Computed values

When an YScPd(001) slab in Pnma (12.5 Å film) is calculated with WC, the density of electronic states g(E) within roughly 0.2 eV on either side of the Fermi level is 1.246 states/eV per atom.

We ran WC on a Ti2Pt3Zn(100) slab in C2/m (4.1 Å film) and found that its density of electronic states g(E) within roughly 0.2 eV on either side of the Fermi level is 0.823 states/eV per atom, its spin polarization near the Fermi level is 3.47 % and its maximum site-projected spin moment is 0.082 Bohr magnetons.

We ran HSE06 hybrid DFT on Ta3VW4 in P4/mmm and found that its density of electronic states g(E) within roughly 0.2 eV on either side of the Fermi level is 0.663 states/eV per atom.

We ran TM on a 2D sheet of TaWS2Se2 in Cm (1 layer) and found that its density of electronic states g(E) within roughly 0.2 eV on either side of the Fermi level is 0.472 states/eV per atom.

We ran r2SCAN meta-GGA on a Bi2SbTe(10-10) slab in R-3m (8.0 Å film) (remark: doubtful) and found that its density of electronic states g(E) within roughly 0.2 eV on either side of the Fermi level is 0.443 states/eV per atom.

We ran DFT (PBEsol) on the (110) surface of Ti4TaRu5 in P4/mmm (6.5 Å film) (remark: doubtful) and found that its density of electronic states g(E) within roughly 0.2 eV on either side of the Fermi level is 0.775 states/eV per atom.

We ran r2SCAN meta-GGA on a slab model of the (001) surface of MgY2Se3 (about 9 Å thick (on the ordered crystal's own axes)) and found that its density of electronic states g(E) within roughly 0.2 eV on either side of the Fermi level is 0.529 states/eV per atom.

We ran r2SCAN meta-GGA on a MgPd2As(001) slab in Cmcm (10.8 Å film) and found that its density of electronic states g(E) within roughly 0.2 eV on either side of the Fermi level is 0.474 states/eV per atom.

When a slab model of the (110) surface of HfZrCSi (about 12 Å thick (on the ordered crystal's own axes), with Al for the outermost Si) is calculated with DFT (PBEsol), the density of electronic states g(E) within roughly 0.2 eV on either side of the Fermi level is 0.476 states/eV per atom.

When an AgCuAu2Sn2(001) slab in Immm (13.5 Å film) is calculated with r2SCAN meta-GGA (remark: doubtful), the density of electronic states g(E) within roughly 0.2 eV on either side of the Fermi level is 0.369 states/eV per atom.

We ran HSE06 hybrid DFT on the (101) surface of SrRh2As2 in I4/mmm (15.2 Å film) and found that its density of electronic states g(E) within roughly 0.2 eV on either side of the Fermi level is 0.246 states/eV per atom.

When a MnAuCuAl(110) slab in F-43m (4.3 Å film) is calculated with PBEsol+SOC, the density of electronic states g(E) within roughly 0.2 eV on either side of the Fermi level is 0.515 states/eV per atom, the maximum site-projected spin moment is 3.958 Bohr magnetons and the max. abs. orbital moment on a single atom is 0.023 Bohr magnetons.

We ran PBEsol+SOC on ErOs2Si2 in I4/mmm and found that its density of electronic states g(E) within roughly 0.2 eV on either side of the Fermi level is 1.704 states/eV per atom, its maximum site-projected spin moment is 2.431 Bohr magnetons and its max. abs. orbital moment on a single atom is 3.762 Bohr magnetons. Experiment gives it an ordered moment of 8.24 μB (for Er).

When the (10-10) surface of HfCrP in P-62m (5.7 Å film) is calculated with r2SCAN meta-GGA, the density of electronic states g(E) within roughly 0.2 eV on either side of the Fermi level is 0.447 states/eV per atom, the spin polarization near the Fermi level is -60.54 % and the maximum site-projected spin moment is 2.529 Bohr magnetons.

When a slab model of the (101) surface of Zr6C2N (about 10 Å thick ({301} on the underlying tetragonal axes), with Ge for the outermost C) is calculated with r2SCAN meta-GGA, the density of electronic states g(E) within roughly 0.2 eV on either side of the Fermi level is 0.838 states/eV per atom.

When a CaPdGa2Ge(100) slab in I4mm (4.1 Å film) is calculated with vdW-DF3-opt1 (remark: doubtful), the density of electronic states g(E) within roughly 0.2 eV on either side of the Fermi level is 0.520 states/eV per atom.

We ran r2SCAN+SOC on the (001) surface of Ag8Sn in I4/mmm (8.1 Å film) (remark: doubtful) and found that its density of electronic states g(E) within roughly 0.2 eV on either side of the Fermi level is 0.213 states/eV per atom.

We ran HSE06 hybrid DFT on a Zr2NbIn(110) slab in P4/mmm (9.9 Å film) and found that its density of electronic states g(E) within roughly 0.2 eV on either side of the Fermi level is 1.022 states/eV per atom.

We ran rev-vdW-DF2 on a slab model of the (001) surface of MgRhZn (about 14 Å thick (on the ordered crystal's own axes), with Ag for the outermost Mg) and found that its density of electronic states g(E) within roughly 0.2 eV on either side of the Fermi level is 0.368 states/eV per atom.

We ran BEEF-vdW on a 2D sheet of Ta2NbMo2S10 in Cm (1 layer) and found that its density of electronic states g(E) within roughly 0.2 eV on either side of the Fermi level is 0.433 states/eV per atom.

When SrAg2GaGe in I4mm is calculated with r2SCAN meta-GGA, the density of electronic states g(E) within roughly 0.2 eV on either side of the Fermi level is 0.370 states/eV per atom.

When a Ti3SnC(100) slab in P4/mbm (8.9 Å film) is calculated with DFT (PBEsol), the density of electronic states g(E) within roughly 0.2 eV on either side of the Fermi level is 0.945 states/eV per atom.

When a MgLaCu2(10-10) slab in P63/mmc (11.9 Å film) is calculated with HSE06 hybrid DFT, the density of electronic states g(E) within roughly 0.2 eV on either side of the Fermi level is 0.694 states/eV per atom.

We ran HSEsol on a La2Zn6Ge3(10-10) slab in P-62m (19.7 Å film) and found that its density of electronic states g(E) within roughly 0.2 eV on either side of the Fermi level is 0.196 states/eV per atom.

We ran r2SCAN+SOC on the (100) surface of PtPd3P in C2/m (10.9 Å film) and found that its density of electronic states g(E) within roughly 0.2 eV on either side of the Fermi level is 0.511 states/eV per atom.

When SrCa2Ga in P4/mmm is calculated with OFR2, the density of electronic states g(E) within roughly 0.2 eV on either side of the Fermi level is 0.945 states/eV per atom and the Fermi velocity averaged over the Fermi surface is 3.671 10⁵ m/s.

When a D022 VPd3(100) slab (3.8 Å film) is calculated with DFT (PBEsol) (remark: not the ground state), the density of electronic states g(E) within roughly 0.2 eV on either side of the Fermi level is 1.186 states/eV per atom, the spin polarization near the Fermi level is 27.03 % and the maximum site-projected spin moment is 1.177 Bohr magnetons.

When the (110) surface of MnPd4Al5 in P4/mmm (4.3 Å film) is calculated with HSE06 hybrid DFT (remark: doubtful), the density of electronic states g(E) within roughly 0.2 eV on either side of the Fermi level is 0.347 states/eV per atom and the spin polarization near the Fermi level is -9.73 %.

We ran r2SCAN+D3(BJ) on Ru2PtAl3 in Cmmm and found that its density of electronic states g(E) within roughly 0.2 eV on either side of the Fermi level is 0.225 states/eV per atom.

We ran HSE12+SOC on the (100) surface of BaZn2AlSn in I4mm (4.6 Å film) and found that its density of electronic states g(E) within roughly 0.2 eV on either side of the Fermi level is 0.376 states/eV per atom.

When a V5Ge(010) slab in Cmmm (6.1 Å film) is calculated with r2SCAN meta-GGA, the density of electronic states g(E) within roughly 0.2 eV on either side of the Fermi level is 1.591 states/eV per atom.

We ran r2SCAN+SOC on a VW2GeSi5(110) slab in I4mm (6.8 Å film) and found that its density of electronic states g(E) within roughly 0.2 eV on either side of the Fermi level is 0.672 states/eV per atom.